{"formula": "gaseous ScCp3", "case": "name: tris(cyclopentadienyl)scandium", "xc": "binary-encounter-Bethe (BEB) theory on Hartree-Fock orbitals with an ωB97M-V threshold", "remark": "not checked against measurements; Hartree-Fock's electronic state may differ from DFT's", "electron-impact TICS at 50 eV [Å²]": 34.3, "electron-impact TICS at 70 eV [Å²]": 36.1, "electron-impact TICS at 100 eV [Å²]": 35.0, "electron-impact TICS at 200 eV [Å²]": 27.6, "electron-impact TICS at 500 eV [Å²]": 16.1, "electron-impact TICS at 1000 eV [Å²]": 9.78}
{"formula": "gaseous Co(C2Me2)(CO)(NO)", "case": "name: (2-butyne)(carbonyl)(nitrosyl)cobalt", "xc": "binary-encounter-Bethe (BEB) theory on Hartree-Fock orbitals with an ωB97M-V threshold", "remark": "not checked against measurements; its ionization threshold is unsure; Hartree-Fock's electronic state may differ from DFT's; spin-contaminated", "electron-impact TICS at 50 eV [Å²]": 14.7, "electron-impact TICS at 70 eV [Å²]": 16.3, "electron-impact TICS at 100 eV [Å²]": 16.7, "electron-impact TICS at 200 eV [Å²]": 14.3, "electron-impact TICS at 500 eV [Å²]": 8.99, "electron-impact TICS at 1000 eV [Å²]": 5.63}
{"formula": "gaseous SiH(NMe2)3", "case": "name: tris(dimethylamino)silane (3DMAS)", "xc": "binary-encounter-Bethe (BEB) theory on Hartree-Fock orbitals with an ωB97M-V threshold", "remark": "not checked against measurements", "electron-impact TICS at 50 eV [Å²]": 24.5, "electron-impact TICS at 70 eV [Å²]": 26.2, "electron-impact TICS at 100 eV [Å²]": 25.6, "electron-impact TICS at 200 eV [Å²]": 20.4, "electron-impact TICS at 500 eV [Å²]": 12.0, "electron-impact TICS at 1000 eV [Å²]": 7.24}
{"formula": "gaseous Mo(EtCp)(CO)", "case": "name: carbonyl(ethylcyclopentadienyl)molybdenum", "xc": "binary-encounter-Bethe (BEB) theory on Hartree-Fock orbitals with an ωB97M-V threshold", "remark": "not checked against measurements; Hartree-Fock's electronic state may differ from DFT's", "electron-impact TICS at 50 eV [Å²]": 23.1, "electron-impact TICS at 70 eV [Å²]": 24.5, "electron-impact TICS at 100 eV [Å²]": 23.9, "electron-impact TICS at 200 eV [Å²]": 19.0, "electron-impact TICS at 500 eV [Å²]": 11.2, "electron-impact TICS at 1000 eV [Å²]": 6.84}
{"formula": "gaseous AlH(NiPr2)", "case": "name: (diisopropylamido)hydridoaluminium", "xc": "binary-encounter-Bethe (BEB) theory on Hartree-Fock orbitals with an ωB97M-V threshold", "remark": "not checked against measurements", "electron-impact TICS at 50 eV [Å²]": 20.5, "electron-impact TICS at 70 eV [Å²]": 21.5, "electron-impact TICS at 100 eV [Å²]": 20.8, "electron-impact TICS at 200 eV [Å²]": 16.2, "electron-impact TICS at 500 eV [Å²]": 9.41, "electron-impact TICS at 1000 eV [Å²]": 5.67}
{"formula": "gaseous Pd(PMe3)", "case": "name: (trimethylphosphine)palladium", "xc": "binary-encounter-Bethe (BEB) theory on Hartree-Fock orbitals with an ωB97M-V threshold", "remark": "not checked against measurements; Hartree-Fock's electronic state may differ from DFT's", "electron-impact TICS at 50 eV [Å²]": 18.8, "electron-impact TICS at 70 eV [Å²]": 19.7, "electron-impact TICS at 100 eV [Å²]": 19.1, "electron-impact TICS at 200 eV [Å²]": 15.2, "electron-impact TICS at 500 eV [Å²]": 8.99, "electron-impact TICS at 1000 eV [Å²]": 5.46}
{"formula": "gaseous Cu(nacnac)(CO)", "case": "name: carbonyl(N,N'-dimethyl-2,4-pentanediiminato)copper", "xc": "binary-encounter-Bethe (BEB) theory on Hartree-Fock orbitals with an ωB97M-V threshold", "remark": "not checked against measurements; Hartree-Fock's electronic state may differ from DFT's", "electron-impact TICS at 50 eV [Å²]": 23.1, "electron-impact TICS at 70 eV [Å²]": 25.3, "electron-impact TICS at 100 eV [Å²]": 25.5, "electron-impact TICS at 200 eV [Å²]": 21.5, "electron-impact TICS at 500 eV [Å²]": 13.4, "electron-impact TICS at 1000 eV [Å²]": 8.35}
{"formula": "gaseous Mn(CO)5", "case": "name: pentacarbonylmanganese", "xc": "binary-encounter-Bethe (BEB) theory on Hartree-Fock orbitals with an ωB97M-V threshold", "remark": "not checked against measurements; its ionization threshold is unsure; Hartree-Fock's electronic state may differ from DFT's", "electron-impact TICS at 50 eV [Å²]": 12.5, "electron-impact TICS at 70 eV [Å²]": 14.4, "electron-impact TICS at 100 eV [Å²]": 15.1, "electron-impact TICS at 200 eV [Å²]": 13.5, "electron-impact TICS at 500 eV [Å²]": 8.67, "electron-impact TICS at 1000 eV [Å²]": 5.47}
{"formula": "gaseous Ga(EtCp)Me", "case": "name: (ethylcyclopentadienyl)(methyl)gallium", "xc": "binary-encounter-Bethe (BEB) theory on Hartree-Fock orbitals with an ωB97M-V threshold", "remark": "not checked against measurements", "electron-impact TICS at 50 eV [Å²]": 21.2, "electron-impact TICS at 70 eV [Å²]": 22.3, "electron-impact TICS at 100 eV [Å²]": 21.6, "electron-impact TICS at 200 eV [Å²]": 17.1, "electron-impact TICS at 500 eV [Å²]": 10.2, "electron-impact TICS at 1000 eV [Å²]": 6.24}
{"formula": "gaseous In(C5Me5)", "case": "name: (pentamethylcyclopentadienyl)indium", "xc": "binary-encounter-Bethe (BEB) theory on Hartree-Fock orbitals with an ωB97M-V threshold", "remark": "not checked against measurements", "electron-impact TICS at 50 eV [Å²]": 27.5, "electron-impact TICS at 70 eV [Å²]": 28.8, "electron-impact TICS at 100 eV [Å²]": 27.9, "electron-impact TICS at 200 eV [Å²]": 22.0, "electron-impact TICS at 500 eV [Å²]": 13.0, "electron-impact TICS at 1000 eV [Å²]": 7.89}
{"formula": "gaseous AlMe(SiMe3)", "case": "name: methyl(trimethylsilyl)aluminium", "xc": "binary-encounter-Bethe (BEB) theory on Hartree-Fock orbitals with an ωB97M-V threshold", "remark": "not checked against measurements", "electron-impact TICS at 50 eV [Å²]": 18.7, "electron-impact TICS at 70 eV [Å²]": 19.1, "electron-impact TICS at 100 eV [Å²]": 18.0, "electron-impact TICS at 200 eV [Å²]": 13.6, "electron-impact TICS at 500 eV [Å²]": 7.71, "electron-impact TICS at 1000 eV [Å²]": 4.60}
{"formula": "gaseous Ir(C4H6)", "case": "name: (butadiene)iridium", "xc": "binary-encounter-Bethe (BEB) theory on Hartree-Fock orbitals with an ωB97M-V threshold", "remark": "not checked against measurements; Hartree-Fock's electronic state may differ from DFT's", "electron-impact TICS at 50 eV [Å²]": 15.5, "electron-impact TICS at 70 eV [Å²]": 16.1, "electron-impact TICS at 100 eV [Å²]": 15.6, "electron-impact TICS at 200 eV [Å²]": 12.3, "electron-impact TICS at 500 eV [Å²]": 7.25, "electron-impact TICS at 1000 eV [Å²]": 4.40}
{"formula": "gaseous Al(NEtMe2)", "case": "name: (ethyldimethylamine)aluminium", "xc": "binary-encounter-Bethe (BEB) theory on Hartree-Fock orbitals with an ωB97M-V threshold", "remark": "not checked against measurements", "electron-impact TICS at 50 eV [Å²]": 18.0, "electron-impact TICS at 70 eV [Å²]": 18.1, "electron-impact TICS at 100 eV [Å²]": 16.9, "electron-impact TICS at 200 eV [Å²]": 12.8, "electron-impact TICS at 500 eV [Å²]": 7.27, "electron-impact TICS at 1000 eV [Å²]": 4.36}
{"formula": "gaseous ZrF(OH)", "case": "name: fluoro(hydroxo)zirconium", "xc": "binary-encounter-Bethe (BEB) theory on Hartree-Fock orbitals with an ωB97M-V threshold", "remark": "not checked against measurements; its ionization threshold is unsure; Hartree-Fock's electronic state may differ from DFT's; a ground state's spin is unsure", "electron-impact TICS at 50 eV [Å²]": 6.96, "electron-impact TICS at 70 eV [Å²]": 7.42, "electron-impact TICS at 100 eV [Å²]": 7.38, "electron-impact TICS at 200 eV [Å²]": 6.14, "electron-impact TICS at 500 eV [Å²]": 3.79, "electron-impact TICS at 1000 eV [Å²]": 2.35}
{"formula": "gaseous GeH2(vinyl)", "case": "name: dihydrido(vinyl)germanium", "xc": "binary-encounter-Bethe (BEB) theory on Hartree-Fock orbitals with an ωB97M-V threshold", "remark": "not checked against measurements", "electron-impact TICS at 50 eV [Å²]": 9.03, "electron-impact TICS at 70 eV [Å²]": 9.21, "electron-impact TICS at 100 eV [Å²]": 8.67, "electron-impact TICS at 200 eV [Å²]": 6.56, "electron-impact TICS at 500 eV [Å²]": 3.71, "electron-impact TICS at 1000 eV [Å²]": 2.21}
{"formula": "gaseous Rh(allyl)3", "case": "name: tris(allyl)rhodium", "xc": "binary-encounter-Bethe (BEB) theory on Hartree-Fock orbitals with an ωB97M-V threshold", "remark": "not checked against measurements; Hartree-Fock's electronic state may differ from DFT's", "electron-impact TICS at 50 eV [Å²]": 26.0, "electron-impact TICS at 70 eV [Å²]": 27.6, "electron-impact TICS at 100 eV [Å²]": 26.9, "electron-impact TICS at 200 eV [Å²]": 21.5, "electron-impact TICS at 500 eV [Å²]": 12.7, "electron-impact TICS at 1000 eV [Å²]": 7.71}
{"formula": "gaseous HfMeF2", "case": "name: difluoro(methyl)hafnium", "xc": "binary-encounter-Bethe (BEB) theory on Hartree-Fock orbitals with an ωB97M-V threshold", "remark": "not checked against measurements; Hartree-Fock's electronic state may differ from DFT's", "electron-impact TICS at 50 eV [Å²]": 7.91, "electron-impact TICS at 70 eV [Å²]": 8.65, "electron-impact TICS at 100 eV [Å²]": 8.72, "electron-impact TICS at 200 eV [Å²]": 7.35, "electron-impact TICS at 500 eV [Å²]": 4.57, "electron-impact TICS at 1000 eV [Å²]": 2.84}
{"formula": "gaseous Ni(MeCp)2", "case": "name: bis(methylcyclopentadienyl)nickel", "xc": "binary-encounter-Bethe (BEB) theory on Hartree-Fock orbitals with an ωB97M-V threshold", "remark": "not checked against measurements; Hartree-Fock's electronic state may differ from DFT's", "electron-impact TICS at 50 eV [Å²]": 27.1, "electron-impact TICS at 70 eV [Å²]": 28.9, "electron-impact TICS at 100 eV [Å²]": 28.4, "electron-impact TICS at 200 eV [Å²]": 23.1, "electron-impact TICS at 500 eV [Å²]": 13.9, "electron-impact TICS at 1000 eV [Å²]": 8.55}
{"formula": "gaseous La(SH)2", "case": "name: bis(sulfanyl)lanthanum", "xc": "binary-encounter-Bethe (BEB) theory on Hartree-Fock orbitals with an ωB97M-V threshold", "remark": "not checked against measurements; Hartree-Fock's electronic state may differ from DFT's", "electron-impact TICS at 50 eV [Å²]": 15.2, "electron-impact TICS at 70 eV [Å²]": 14.9, "electron-impact TICS at 100 eV [Å²]": 13.7, "electron-impact TICS at 200 eV [Å²]": 9.99, "electron-impact TICS at 500 eV [Å²]": 5.52, "electron-impact TICS at 1000 eV [Å²]": 3.26}
{"formula": "gaseous Mo(NtBu)2", "case": "name: bis(tert-butylimido)molybdenum", "xc": "binary-encounter-Bethe (BEB) theory on Hartree-Fock orbitals with an ωB97M-V threshold", "remark": "not checked against measurements; Hartree-Fock's electronic state may differ from DFT's; a ground state's spin is unsure", "electron-impact TICS at 50 eV [Å²]": 27.9, "electron-impact TICS at 70 eV [Å²]": 29.7, "electron-impact TICS at 100 eV [Å²]": 29.0, "electron-impact TICS at 200 eV [Å²]": 23.1, "electron-impact TICS at 500 eV [Å²]": 13.6, "electron-impact TICS at 1000 eV [Å²]": 8.26}
{"formula": "gaseous GaH(AsH3)", "case": "name: (arsine)hydridogallium", "xc": "binary-encounter-Bethe (BEB) theory on Hartree-Fock orbitals with an ωB97M-V threshold", "remark": "not checked against measurements", "electron-impact TICS at 50 eV [Å²]": 9.46, "electron-impact TICS at 70 eV [Å²]": 9.38, "electron-impact TICS at 100 eV [Å²]": 8.67, "electron-impact TICS at 200 eV [Å²]": 6.51, "electron-impact TICS at 500 eV [Å²]": 3.80, "electron-impact TICS at 1000 eV [Å²]": 2.34}
{"formula": "gaseous AlMe(SH)", "case": "name: methyl(sulfanyl)aluminium", "xc": "binary-encounter-Bethe (BEB) theory on Hartree-Fock orbitals with an ωB97M-V threshold", "remark": "not checked against measurements", "electron-impact TICS at 50 eV [Å²]": 10.5, "electron-impact TICS at 70 eV [Å²]": 10.5, "electron-impact TICS at 100 eV [Å²]": 9.75, "electron-impact TICS at 200 eV [Å²]": 7.22, "electron-impact TICS at 500 eV [Å²]": 4.02, "electron-impact TICS at 1000 eV [Å²]": 2.38}
{"formula": "gaseous TiCl(OEt)", "case": "name: chloro(ethoxo)titanium", "xc": "binary-encounter-Bethe (BEB) theory on Hartree-Fock orbitals with an ωB97M-V threshold", "remark": "not checked against measurements; Hartree-Fock's electronic state may differ from DFT's", "electron-impact TICS at 50 eV [Å²]": 12.6, "electron-impact TICS at 70 eV [Å²]": 13.4, "electron-impact TICS at 100 eV [Å²]": 13.2, "electron-impact TICS at 200 eV [Å²]": 10.7, "electron-impact TICS at 500 eV [Å²]": 6.38, "electron-impact TICS at 1000 eV [Å²]": 3.90}
{"formula": "gaseous Mo(NtBu)(OH)", "case": "name: (tert-butylimido)(hydroxo)molybdenum", "xc": "binary-encounter-Bethe (BEB) theory on Hartree-Fock orbitals with an ωB97M-V threshold", "remark": "not checked against measurements; Hartree-Fock's electronic state may differ from DFT's", "electron-impact TICS at 50 eV [Å²]": 17.6, "electron-impact TICS at 70 eV [Å²]": 18.8, "electron-impact TICS at 100 eV [Å²]": 18.5, "electron-impact TICS at 200 eV [Å²]": 15.0, "electron-impact TICS at 500 eV [Å²]": 8.91, "electron-impact TICS at 1000 eV [Å²]": 5.44}
{"formula": "gaseous Ni(C2H4)(CO)3", "case": "name: tricarbonyl(ethylene)nickel", "xc": "binary-encounter-Bethe (BEB) theory on Hartree-Fock orbitals with an ωB97M-V threshold", "remark": "not checked against measurements; its ionization threshold is unsure; Hartree-Fock's electronic state may differ from DFT's", "electron-impact TICS at 50 eV [Å²]": 12.7, "electron-impact TICS at 70 eV [Å²]": 14.6, "electron-impact TICS at 100 eV [Å²]": 15.2, "electron-impact TICS at 200 eV [Å²]": 13.6, "electron-impact TICS at 500 eV [Å²]": 8.88, "electron-impact TICS at 1000 eV [Å²]": 5.65}
{"formula": "gaseous GaMe(NEt2)", "case": "name: (diethylamido)(methyl)gallium", "xc": "binary-encounter-Bethe (BEB) theory on Hartree-Fock orbitals with an ωB97M-V threshold", "remark": "not checked against measurements", "electron-impact TICS at 50 eV [Å²]": 17.9, "electron-impact TICS at 70 eV [Å²]": 19.0, "electron-impact TICS at 100 eV [Å²]": 18.5, "electron-impact TICS at 200 eV [Å²]": 14.8, "electron-impact TICS at 500 eV [Å²]": 8.86, "electron-impact TICS at 1000 eV [Å²]": 5.45}
{"formula": "gaseous SbMe", "case": "name: methylantimony", "xc": "binary-encounter-Bethe (BEB) theory on Hartree-Fock orbitals with an ωB97M-V threshold", "remark": "not checked against measurements", "electron-impact TICS at 50 eV [Å²]": 8.44, "electron-impact TICS at 70 eV [Å²]": 8.27, "electron-impact TICS at 100 eV [Å²]": 7.55, "electron-impact TICS at 200 eV [Å²]": 5.49, "electron-impact TICS at 500 eV [Å²]": 3.02, "electron-impact TICS at 1000 eV [Å²]": 1.78}
{"formula": "gaseous Si(SH)3", "case": "name: tris(sulfanyl)silicon", "xc": "binary-encounter-Bethe (BEB) theory on Hartree-Fock orbitals with an ωB97M-V threshold", "remark": "not checked against measurements", "electron-impact TICS at 50 eV [Å²]": 14.7, "electron-impact TICS at 70 eV [Å²]": 14.8, "electron-impact TICS at 100 eV [Å²]": 13.8, "electron-impact TICS at 200 eV [Å²]": 10.2, "electron-impact TICS at 500 eV [Å²]": 5.69, "electron-impact TICS at 1000 eV [Å²]": 3.37}
{"formula": "gaseous Ir(MeCp)(chd)", "case": "name: (1,3-cyclohexadiene)(methylcyclopentadienyl)iridium", "xc": "binary-encounter-Bethe (BEB) theory on Hartree-Fock orbitals with an ωB97M-V threshold", "remark": "not checked against measurements; Hartree-Fock's electronic state may differ from DFT's", "electron-impact TICS at 50 eV [Å²]": 31.9, "electron-impact TICS at 70 eV [Å²]": 33.6, "electron-impact TICS at 100 eV [Å²]": 32.7, "electron-impact TICS at 200 eV [Å²]": 25.9, "electron-impact TICS at 500 eV [Å²]": 15.2, "electron-impact TICS at 1000 eV [Å²]": 9.23}
{"formula": "gaseous Zr(OtBu)2", "case": "name: bis(tert-butoxo)zirconium", "xc": "binary-encounter-Bethe (BEB) theory on Hartree-Fock orbitals with an ωB97M-V threshold", "remark": "not checked against measurements; Hartree-Fock's electronic state may differ from DFT's; spin-contaminated", "electron-impact TICS at 50 eV [Å²]": 26.4, "electron-impact TICS at 70 eV [Å²]": 28.2, "electron-impact TICS at 100 eV [Å²]": 27.6, "electron-impact TICS at 200 eV [Å²]": 22.1, "electron-impact TICS at 500 eV [Å²]": 13.1, "electron-impact TICS at 1000 eV [Å²]": 7.96}
{"formula": "gaseous W(OH)2", "case": "name: dihydroxotungsten", "xc": "binary-encounter-Bethe (BEB) theory on Hartree-Fock orbitals with an ωB97M-V threshold", "remark": "not checked against measurements; Hartree-Fock's electronic state may differ from DFT's; a ground state's spin is unsure", "electron-impact TICS at 50 eV [Å²]": 8.42, "electron-impact TICS at 70 eV [Å²]": 8.85, "electron-impact TICS at 100 eV [Å²]": 8.68, "electron-impact TICS at 200 eV [Å²]": 7.07, "electron-impact TICS at 500 eV [Å²]": 4.28, "electron-impact TICS at 1000 eV [Å²]": 2.63}
{"formula": "gaseous InEt(hmds)", "case": "name: (bis(trimethylsilyl)amido)(ethyl)indium", "xc": "binary-encounter-Bethe (BEB) theory on Hartree-Fock orbitals with an ωB97M-V threshold", "remark": "not checked against measurements", "electron-impact TICS at 50 eV [Å²]": 33.0, "electron-impact TICS at 70 eV [Å²]": 34.8, "electron-impact TICS at 100 eV [Å²]": 33.7, "electron-impact TICS at 200 eV [Å²]": 26.6, "electron-impact TICS at 500 eV [Å²]": 15.6, "electron-impact TICS at 1000 eV [Å²]": 9.46}